Computed values

Q: What does PBE0-D3(BJ)//ωB97X-D3(BJ) give for gaseous Cr(CO)4(NCMe)⁺ (quartet, cation of: (acetonitrile)tetracarbonylchromium) (remark: a ground state's spin is unsure)?
A: The change in electronic energy from quartet to doublet is 0.15 eV.